At the r²SCAN level, O interstitial in amorphous Ga2O3 (charge -2, as an oxide ion, with O bonded to Ga at 1.91 Å, Ga at 1.93 Å, Ga at 1.96 Å) (remark: a learned potential made the glass) shows a maximum harmonic wavenumber ν̃_max of the defect atoms, host held fixed of 602 cm^-1 and a net atomic charge of that O from Bader analysis of -1.31 e.
According to r²SCAN, O_i defect in amorphous In-Ga-Zn oxide, cation ratio In:Ga:Zn = 1:4:1 (charge -2, as an oxide ion, with O bonded to In at 2.12 Å, In at 2.15 Å, In at 2.21 Å) (remark: a learned potential made the glass) has a maximum harmonic wavenumber ν̃_max of the defect atoms, host held fixed of 516 cm^-1 and a net atomic charge of that O from Bader analysis of -1.31 e.
At the r²SCAN level, low-density amorphous InGaZnO4 (mass density 5.24 g/cm³) containing an O_i defect (charge -2, as an oxide ion, with O bonded to Zn at 2.03 Å, Zn at 2.04 Å, In at 2.24 Å, In at 2.37 Å) (remark: a learned potential made the glass) shows a maximum harmonic wavenumber ν̃_max of the defect atoms, host held fixed of 423 cm^-1 and a net atomic charge of that O from Bader analysis of -1.30 e.
At the r²SCAN level, the F_O defect in a-Ga-Zn-O (Ga/Zn = 1/5) (charge +1, as a fluoride ion, with F bonded to Ga at 1.93 Å, Ga at 1.96 Å, Zn at 2.15 Å) (remark: a learned potential made the glass; a lower form of another sort isn't counted) shows a maximum harmonic wavenumber ν̃_max of the defect atoms, host held fixed of 426 cm^-1 and a net atomic charge of that F from Bader analysis of -0.79 e.
According to r²SCAN, the N_O defect in a-Ga-Zn-O (Ga/Zn = 5/1) (charge -1, as a nitride ion, with N bonded to Ga at 1.86 Å, Ga at 1.89 Å, Ga at 1.91 Å, Zn at 2.17 Å) (remark: a learned potential made the glass) has a maximum harmonic wavenumber ν̃_max of the defect atoms, host held fixed of 740 cm^-1 and a net atomic charge of that N from Bader analysis of -1.55 e.
According to r²SCAN, a water interstitial (H2O or 2 OH) in amorphous In-Ga-Zn oxide of atomic ratio In:Ga:Zn = 1:2:1 (charge 0, as two hydroxyls, with O bonded to Ga at 1.94 Å, Zn at 2.23 Å, In at 2.29 Å, and O bonded to Ga at 2.10 Å, Ga at 2.13 Å, Zn at 2.44 Å) (remark: a learned potential made the glass) has a maximum harmonic wavenumber ν̃_max of the defect atoms, host held fixed of 3694 cm^-1 and a mean QTAIM charge of those O atoms of -1.28 e.
According to r²SCAN, Cl interstitial in amorphous Ga-Zn-O (Ga:Zn = 2:1) (charge -1, as a chloride ion, with Cl bonded to Ga at 2.36 Å) (remark: a learned potential made the glass) has a maximum harmonic wavenumber ν̃_max of the defect atoms, host held fixed of 234 cm^-1 and a net atomic charge of that Cl from Bader analysis of -0.69 e.
According to r²SCAN, F occupying the oxygen site in amorphous 1:1:2 In-Ga-Zn oxide (charge state +1, fluoride ion, F–Ga bond lengths 1.90 and 1.93 Å) (remark: a learned potential made the glass) has a maximum harmonic wavenumber ν̃_max of the defect atoms, host held fixed of 464 cm^-1 and a net atomic charge of that F from Bader analysis of -0.77 e.
According to r²SCAN, F occupying the oxygen site in amorphous 2:1:1 In-Ga-Zn oxide (charge -1, as a fluoride ion, with two electrons trapped near it, with F bonded to Ga at 1.94 Å, Ga at 2.00 Å) (remark: a learned potential made the glass; in a larger cell the conduction band may take its electrons) has a maximum harmonic wavenumber ν̃_max of the defect atoms, host held fixed of 387 cm^-1 and a net atomic charge of that F from Bader analysis of -0.80 e.
According to r²SCAN, the Cl_O defect in a-In-Ga-O (In/Ga = 1/2) (charge -1, as a chloride ion, with two electrons trapped near it, with Cl bonded to Ga at 2.19 Å, In at 2.93 Å, In at 2.96 Å) (remark: a learned potential made the glass) has a maximum harmonic wavenumber ν̃_max of the defect atoms, host held fixed of 325 cm^-1 and a net atomic charge of that Cl from Bader analysis of -0.62 e.
At the r²SCAN level, O interstitial in amorphous In-Ga-O (In:Ga = 1:1) (charge -2, as an oxide ion, with O bonded to Ga at 1.97 Å, Ga at 2.04 Å, In at 2.19 Å, In at 2.25 Å) (remark: a learned potential made the glass) shows a maximum harmonic wavenumber ν̃_max of the defect atoms, host held fixed of 561 cm^-1 and a net atomic charge of that O from Bader analysis of -1.33 e.
According to r²SCAN, N on O's site in amorphous In-Ga-Zn oxide (In:Ga:Zn = 1:3:2) (charge -1, as a nitride ion, with N bonded to Ga at 1.84 Å, Ga at 1.85 Å, Zn at 1.97 Å, Ga at 2.10 Å) (remark: a learned potential made the glass) has a maximum harmonic wavenumber ν̃_max of the defect atoms, host held fixed of 786 cm^-1 and a net atomic charge of that N from Bader analysis of -1.61 e.
At the r²SCAN level, the N_O defect in a-Ga-Zn-O (Ga/Zn = 1/1) (charge -1, as a nitride ion, with N bonded to Ga at 1.80 Å, Ga at 1.81 Å, Zn at 1.88 Å) (remark: a learned potential made the glass) shows a maximum harmonic wavenumber ν̃_max of the defect atoms, host held fixed of 814 cm^-1 and a net atomic charge of that N from Bader analysis of -1.59 e.
At the r²SCAN level, F on O's site in amorphous In-Ga-Zn oxide (In:Ga:Zn = 1:3:6) (charge +1, as a fluoride ion, with F bonded to Ga at 1.91 Å, Ga at 1.92 Å) (remark: a learned potential made the glass) shows a maximum harmonic wavenumber ν̃_max of the defect atoms, host held fixed of 457 cm^-1 and a net atomic charge of that F from Bader analysis of -0.79 e.
At the r²SCAN level, O_i defect in amorphous In-Ga-Zn oxide, cation ratio In:Ga:Zn = 2:3:1 (charge -2, as an oxide ion, with O bonded to Ga at 1.86 Å, Ga at 1.97 Å, Ga at 2.26 Å, In at 2.34 Å) (remark: a learned potential made the glass) shows a maximum harmonic wavenumber ν̃_max of the defect atoms, host held fixed of 616 cm^-1 and a net atomic charge of that O from Bader analysis of -1.32 e.
According to r²SCAN, one added water molecule (whole or as two hydroxyls) in amorphous In-Zn oxide (In:Zn = 1:5) (charge 0, as two hydroxyls, with O bonded to Zn at 1.97 Å, Zn at 2.07 Å, Zn at 2.10 Å, and O bonded to Zn at 1.94 Å, Zn at 2.01 Å, In at 2.21 Å) (remark: a learned potential made the glass) has a maximum harmonic wavenumber ν̃_max of the defect atoms, host held fixed of 3270 cm^-1 and a mean QTAIM charge of those O atoms of -1.29 e.
At the r²SCAN level, F occupying the oxygen site in amorphous 2:1:3 In-Ga-Zn oxide (charge +1, as a fluoride ion, with F bonded to Zn at 2.04 Å, Zn at 2.12 Å, In at 2.18 Å) (remark: a learned potential made the glass) shows a maximum harmonic wavenumber ν̃_max of the defect atoms, host held fixed of 370 cm^-1 and a net atomic charge of that F from Bader analysis of -0.80 e.
According to r²SCAN, N on O's site in amorphous In-Zn oxide (In:Zn = 1:3) (charge -1, as a nitride ion, with N bonded to Zn at 1.89 Å, Zn at 1.94 Å, Zn at 1.96 Å, In at 2.04 Å) (remark: a learned potential made the glass) has a maximum harmonic wavenumber ν̃_max of the defect atoms, host held fixed of 695 cm^-1 and a net atomic charge of that N from Bader analysis of -1.47 e.
According to r²SCAN, one added water molecule (whole or as two hydroxyls) in amorphous In-Zn oxide (In:Zn = 5:1) (charge 0, as two hydroxyls, with O bonded to In at 2.14 Å, In at 2.16 Å, and O bonded to In at 2.29 Å, In at 2.29 Å, In at 2.34 Å) (remark: a learned potential made the glass) has a maximum harmonic wavenumber ν̃_max of the defect atoms, host held fixed of 3125 cm^-1 and a mean QTAIM charge of those O atoms of -1.30 e.
According to r²SCAN, F occupying the oxygen site in amorphous 5:1:3 In-Ga-Zn oxide (defect charge +1, fluoride anion with one Ga–F bond of 1.96 Å and two Zn–F bonds of 2.09 and 2.20 Å) (remark: a learned potential made the glass) has a maximum harmonic wavenumber ν̃_max of the defect atoms, host held fixed of 369 cm^-1 and a net atomic charge of that F from Bader analysis of -0.80 e.
According to r²SCAN, Cl occupying the oxygen site in amorphous 2:2:1 In-Ga-Zn oxide (charge +1, as a chloride ion, with Cl bonded to In at 2.71 Å, In at 2.77 Å, In at 2.86 Å) (remark: a learned potential made the glass) has a maximum harmonic wavenumber ν̃_max of the defect atoms, host held fixed of 205 cm^-1 and a net atomic charge of that Cl from Bader analysis of -0.70 e.
According to r²SCAN, O interstitial in amorphous In-Zn-O (In:Zn = 1:1) (charge -2, as an oxide ion, with O bonded to In at 2.08 Å, In at 2.09 Å, In at 2.12 Å) (remark: a learned potential made the glass) has a maximum harmonic wavenumber ν̃_max of the defect atoms, host held fixed of 599 cm^-1 and a net atomic charge of that O from Bader analysis of -1.29 e.
According to r²SCAN, interstitial Cl in amorphous In-Ga-Zn oxide (In:Ga:Zn = 10:1:1) (charge -1, as a chloride ion, with Cl bonded to Zn at 2.37 Å, In at 2.72 Å) (remark: a learned potential made the glass) has a maximum harmonic wavenumber ν̃_max of the defect atoms, host held fixed of 217 cm^-1 and a net atomic charge of that Cl from Bader analysis of -0.69 e.
At the r²SCAN level, O interstitial in amorphous In-Zn-O (In:Zn = 2:1) (charge -2, as an oxide ion, with O bonded to Zn at 1.97 Å, In at 2.12 Å, In at 2.16 Å, Zn at 2.26 Å) (remark: a learned potential made the glass) shows a maximum harmonic wavenumber ν̃_max of the defect atoms, host held fixed of 516 cm^-1 and a net atomic charge of that O from Bader analysis of -1.27 e.